In3Al2Sb3As2 (Cm, no. 8) (-2% (001) biaxial strain) was studied in MACE-MPA-0 (machine-learned potential), where its ΔE vs. the undeformed cell equals 5.441 meV/atom and its average in-plane stress (tensile positive) equals -1.437 GPa. Bi5SbS4Te5 (P3m1) (+1% biaxial strain in the (0001) plane) was studied in r2SCAN+D3(BJ), where its ΔE vs. the undeformed cell equals 1.517 meV/atom and its average in-plane stress (tensile positive) equals 0.810 GPa. Within MACE-MPA-0 (machine-learned potential), Ta2Mo4C3 (C2/m, no. 12) (-0.8% (001) biaxial strain) is found to have a ΔE vs. the undeformed cell of 1.929 meV/atom and an average in-plane stress (tensile positive) of -3.062 GPa. Within PBEsol, Ba2Ag4CuGe3 (P-4m2, no. 115) ((001) plane strained biaxially by +1.5%, remaining dimensions unchanged) is found to have a ΔE vs. the undeformed cell of 4.346 meV/atom and an average in-plane stress (tensile positive) of 2.064 GPa. Within r2SCAN+D3(BJ), demicheleite-(Br) (BiSBr) (Pnma, no. 62) (+1.2% (010) biaxial strain) is found to have a ΔE vs. the undeformed cell of 0.828 meV/atom and an average in-plane stress (tensile positive) of 0.447 GPa. W2SO5 (P4mm, no. 99) ([001], [110] shear strain component = +3.6%) was studied in PET-OMat-S (machine-learned potential), where its ΔE vs. the undeformed cell equals 0.497 meV/atom and its shear stress τ equals 0.194 GPa. Within rigid-ion Morse (force field), Ba3NiO4 (R-3c, no. 167) (under uniaxial strain of -1% in the [0001] direction) is found to have a ΔE vs. the undeformed cell of 0.513 meV/atom and a σ (uniaxial, tension positive) of -0.872 GPa. Within PET-MAD-S 1.6 (machine-learned potential), Sc4N2Te3 (Pnma, no. 62) (under uniaxial strain of +1.5% in the [100] direction) is found to have a ΔE vs. the undeformed cell of 1.413 meV/atom and a σ (uniaxial, tension positive) of 1.318 GPa. CdHgSSe (P3m1, no. 156) (-2.4% (0001) biaxial strain) was studied in PBEsol, where its ΔE vs. the undeformed cell equals 8.668 meV/atom and its average in-plane stress (tensile positive) equals -2.082 GPa. Within r2SCAN+D3(BJ), C5FeO5 (C2/c, no. 15) (+2.4% (100) biaxial strain) is found to have a ΔE vs. the undeformed cell of 0.992 meV/atom and an average in-plane stress (tensile positive) of 0.400 GPa. Within CHGNet 0.3.0 (machine-learned potential), Cu4ScInAl2S4Se4 (C2) (-2% biaxial strain in the (100) plane) is found to have a ΔE vs. the undeformed cell of 2.060 meV/atom and an average in-plane stress (tensile positive) of -0.744 GPa. Within HSE06, CsCl-type FeSi (+1% (111) biaxial strain) is found to have a ΔE vs. the undeformed cell of 2.243 meV/atom and an average in-plane stress (tensile positive) of 3.563 GPa. Within SevenNet-l3i5 (machine-learned potential), ordered Mg0.8Zn0.2S (R3m, no. 160) (under uniaxial strain of +1.5% in the [11-20] direction, other dimensions fixed) is found to have a ΔE vs. the undeformed cell of 1.433 meV/atom and a σ (uniaxial, tension positive) of 1.345 GPa. Ba2MgAgAl4 (C2/m, no. 12) (under uniaxial strain of +1.6% in the [010] direction) was studied in HSE06 (remark: doubtful), where its ΔE vs. the undeformed cell equals 1.334 meV/atom. MgHg3S4 (R3m) (+1.6% biaxial strain in the (0001) plane) was studied in AM05, where its ΔE vs. the undeformed cell equals 3.822 meV/atom and its average in-plane stress (tensile positive) equals 1.579 GPa. wolframite-type GaTaO4 (P2/c) (+1% biaxial strain in the (001) plane) was studied in r²SCAN, where its ΔE vs. the undeformed cell equals 2.464 meV/atom and its average in-plane stress (tensile positive) equals 3.656 GPa. Within PET-OMat-S (machine-learned potential), FeCoSi (P3m1) (-1% biaxial strain in the (11-20) plane) is found to have a ΔE vs. the undeformed cell of 2.500 meV/atom and an average in-plane stress (tensile positive) of -3.729 GPa. Within PBEsol, ordered Ba0.5Sr0.5O (P-6m2, no. 187) (under uniaxial strain of +1% in the [11-20] direction) is found to have a ΔE vs. the undeformed cell of 0.494 meV/atom and a σ (uniaxial, tension positive) of 0.949 GPa. Within PET-OMAD-S (machine-learned potential), Ti2PdNi3Al2 (P3m1, no. 156) (under uniaxial strain of +2% in the [1-100] direction, other dimensions fixed) is found to have a ΔE vs. the undeformed cell of 3.978 meV/atom and a σ (uniaxial, tension positive) of 4.607 GPa. UBi2O6 (P-3m1, no. 164) (+1% (0001) biaxial strain) was studied in PET-MAD-S 1.6+D3(BJ) (machine-learned potential), where its ΔE vs. the undeformed cell equals 2.319 meV/atom and its average in-plane stress (tensile positive) equals 2.658 GPa. Within MACE-MPA-0 (machine-learned potential), La2Au4Zn2AlGa (C222, no. 21) ([100], [010] shear strain component = +1.8%) is found to have a ΔE vs. the undeformed cell of 0.556 meV/atom and a shear stress τ of 0.463 GPa. Within rev-vdW-DF2, Li2TeCl6 (P-31m, no. 162) (under uniaxial strain of +4.5% in the [1-100] direction, other dimensions fixed) is found to have a ΔE vs. the undeformed cell of 5.549 meV/atom and a σ (uniaxial, tension positive) of 1.576 GPa. ordered Mg0.25Cd0.75O (Pmmm, no. 47) (+3% (001) biaxial strain) was studied in r²SCAN (remark: doubtful: two programs disagree under PBEsol), where its ΔE vs. the undeformed cell equals 15.59 meV/atom. Pd3CoPtNi5 (Pm, no. 6) (+3% (001) biaxial strain) was studied in PBEsol (remark: doubtful), where its ΔE vs. the undeformed cell equals 21.32 meV/atom. Within PET-MAD-S 1.6 (machine-learned potential), Ti3TaAl2N2 (P-3m1, no. 164) (under uniaxial strain of -1.5% in the [11-20] direction, other dimensions fixed) is found to have a ΔE vs. the undeformed cell of 2.719 meV/atom and a σ (uniaxial, tension positive) of -4.318 GPa. Fe5PdNi6 (Cmmm, no. 65) (under uniaxial strain of -4.5% in the [100] direction, other dimensions fixed) was studied in MACE-MPA-0 (machine-learned potential), where its ΔE vs. the undeformed cell equals 19.23 meV/atom and its σ (uniaxial, tension positive) equals -12.06 GPa. ordered CdS0.75Se0.25 (Pm, no. 6) ([100], [001] shear strain component = +3%) was studied in Stillinger-Weber (force field), where its ΔE vs. the undeformed cell equals 2.714 meV/atom and its shear stress τ equals 1.111 GPa. beta′-AgCd ((001) plane strained biaxially by +2.25%, remaining dimensions unchanged) was studied in PET-OMat-S (machine-learned potential), where its ΔE vs. the undeformed cell equals 8.332 meV/atom and its average in-plane stress (tensile positive) equals 2.870 GPa. ordered Cd0.625Hg0.375S (P3m1, no. 156) (-0.8% (11-20) biaxial strain) was studied in PET-OMat-S+D3(BJ) (machine-learned potential), where its ΔE vs. the undeformed cell equals 0.755 meV/atom and its average in-plane stress (tensile positive) equals -0.578 GPa. Cu2Al5 (I4/mmm) (-1.5% biaxial strain in the (100) plane) was studied in SevenNet-0 (machine-learned potential), where its ΔE vs. the undeformed cell equals 1.499 meV/atom and its average in-plane stress (tensile positive) equals -1.076 GPa. Within PET-MAD-S 1.6+D3(BJ) (machine-learned potential), YTaO4 (Cmc21, no. 36) (under uniaxial strain of -1.5% in the [001] direction) is found to have a ΔE vs. the undeformed cell of 2.025 meV/atom and a σ (uniaxial, tension positive) of -3.232 GPa. Within PBEsol, Rb2CoF6 (Fm-3m, no. 225) (under uniaxial strain of -3.6% in the [001] direction, other dimensions fixed) (remark: doubtful) is found to have a ΔE vs. the undeformed cell of 1.984 meV/atom and a σ (uniaxial, tension positive) of -1.153 GPa.